{"compound": "monoclinic InGaZnO4", "space_group": "P2/m, monoclinic", "system": "Be diffusing interstitially, with its cations ordered, path: the lowest for long-range travel along one line, charge +2", "method": "DFT (r2SCAN)", "remark": "a rival form or path lies close; not checked against measurements", "migration barrier at a hydrostatic volume change of -1.5% [eV]": 1.230, "migration barrier at a hydrostatic volume change of +1.5% [eV]": 1.148, "migration barrier at -2% biaxial strain in the (001) plane [eV]": 1.453, "migration barrier at +2% biaxial strain in the (001) plane [eV]": 0.929, "migration barrier at -1% strain under uniaxial stress along [100] [eV]": 1.234, "migration barrier at +1% strain under uniaxial stress along [100] [eV]": 1.144}
{"compound": "the gas-phase reaction Rh(acac)(chd) + NH3 → Rh(NH2)(chd) + Hacac", "system": "acac: acetylacetonato, chd: 1,3-cyclohexadiene", "method": "r2SCAN-D4//PBE0-D3(BJ)", "remark": "not checked against measurements", "reaction enthalpy at 298 K [kJ/mol]": 132.3}
{"compound": "gas-phase reaction AlH2Et → AlH + C2H6", "method": "CCSD(T)//PBE0-D3(BJ)", "remark": "not checked against measurements", "activation enthalpy at 298 K (one step) [kJ/mol]": 244.7}
{"compound": "wurtzite-structure GaN containing 12.5 at.% strontium and 12.5 at.% germanium relative to total cations", "system": "stress-free, one quasi-random Ga36Sr6Ge6N48 cell, single domain", "method": "DFT (PBEsol)", "remark": "the same calculation in r2SCAN+rVV10 missed its lab check; the gap is narrow, which makes responses unsure", "piezoelectric constant d33 [pm/V]": 3.7, "piezoelectric constant d31 [pm/V]": -1.7, "piezoelectric constant d15 [pm/V]": -4.5, "piezoelectric constant d33,f of a clamped film (along c) [pm/V]": 2.57}
{"compound": "HfO2:Gd,Sc (P21/c monoclinic), Gd on 6.25% and Sc on 6.25% of cation sites, compensating vacancies on 3.12% of O sites", "system": "stress-free, one quasi-random Hf28Gd2Sc2O62 cell", "method": "DFT-LDA", "mean static permittivity (at fixed strain)": 17.2, "lowest principal static permittivity (at fixed strain)": 14.8, "middle principal static permittivity (at fixed strain)": 17.5, "highest principal static permittivity (at fixed strain)": 19.3}
{"compound": "Si0.5Ge0.5(100), with OH on each dimer's Si and H on its Ge, on alternate sides of the row", "system": "surface Si atom (bonded to 2 Si and Ge, and to O of the adsorbate; 2.8 Å below the adsorbate-free surface's top heavy atom) beside reacted O2 (inserted into a surface Si-Si bond), coverage 0.82 per nm²", "method": "r2SCAN+rVV10", "remark": "one random arrangement of the alloy; other products may be lower", "shortest bond length Si-Si [Å]": 2.35, "longest bond length Si-Si [Å]": 2.39, "bond length Si-Ge [Å]": 2.38, "bond length Si-O (to the adsorbate) [Å]": 1.69}
{"compound": "Si(100)-(2×1), with one NH2 and one H on each dimer, and every NH2 on the same side of the row", "system": "C atom (in C5H8O2; bonded to O and 2 C, and to Si of the surface) of reacted acetylacetone (enol) (inserted into a surface Si-Si bond), coverage 0.85 per nm²", "method": "HSE06 ΔSCF on r2SCAN+rVV10 geometries", "remark": "not checked against measurements; other products may be lower", "core-level C 1s binding-energy shift (relative to C bonded to O and 2 C in gaseous Hacac, 1.25, 1.43 and 1.50 Å from its heavy neighbours) [eV]": -2.72}
{"compound": "a free-standing (-111) film of 6 cation layers cut from monoclinic (P21/c) ZrO2", "system": "bare, doped with 1 Si for Zr per 44 Å² cell, dopants in the outermost cation layer", "method": "PBEsol on r2SCAN+rVV10 geometries", "remark": "not checked against measurements", "solution energy (taking up α-cristobalite and giving off monoclinic ZrO2) [eV per Si]": 0.883, "change on doping in the vacuum-level step (face near the dopants minus far face) [eV]": 0.65}